formula & system & functional & mean Bader charge of Lu [e] & mean Bader charge of Hf [e] & mean Bader charge of Zr [e] & mean Bader charge of O [e] \\
\hline
polar Pca2₁ Hf$_{0.5}$Zr$_{0.5}$O$_2$ containing Lu on 6.25% of cation sites together with compensating O-site vacancies on 1.56% of O sites & (111) film at -2% biaxial strain, one quasi-random Hf15Zr15Lu2O63 cell & r2SCAN+rVV10 & 2.20 & 2.72 & 2.68 & -1.36 \\